Within HSE06, Pb substituting for Au in TiAu4 in C2/m (1 in 24) is found to have a density of states within about 0.4 eV of the Fermi energy of 0.472 states/eV per atom. A neutral tantalum antisite on the tellurium site (site 3 of 4) in WTa2Se2Te4 in P3m1, trigonal (36-atom supercell) was studied in r2SCAN (remark: doubtful: the cells may differ in a second way, such as a distortion that only some of them made, so their differences needn't come from the stated change), where its density of states within about 0.4 eV of the Fermi energy equals 0.425 states/eV per atom. Within HSE06, TaW2Nb in Immm, orthorhombic is found to have a density of states within about 0.4 eV of the Fermi energy of 0.641 states/eV per atom. Platinum incorporated on the chromium sublattice (site 2 of 3) in Cr2Se3 in P-31c, trigonal (site fraction 1/16) was studied in PBEsol, where its density of states within about 0.4 eV of the Fermi energy equals 0.429 states/eV per atom, its electron spin polarization in an energy window around E_F equals 55.48 %, its cell spin magnetic moment equals 43.65 Bohr magnetons and its maximum local spin moment equals 2.958 Bohr magnetons. A neutral tin antisite on the palladium site (site 2 of 2) in SnPd3 in I4/mmm, tetragonal (32-atom supercell) was studied in r2SCAN+SOC, where its density of states within about 0.4 eV of the Fermi energy equals 0.404 states/eV per atom. Y2Pt4Al3Sn in C222 was studied in r2SCAN, where its density of states within about 0.4 eV of the Fermi energy equals 0.435 states/eV per atom. A neutral zinc antisite on the tantalum site in Zn2PdTa in P4/mmm, tetragonal (32-atom supercell) was studied in HSE06, where its density of states within about 0.4 eV of the Fermi energy equals 0.376 states/eV per atom. Niobium incorporated on the tungsten sublattice in W4HfO12 in I4/mmm, tetragonal (site fraction 1/16) was studied in r2SCAN, where its density of states within about 0.4 eV of the Fermi energy equals 0.279 states/eV per atom.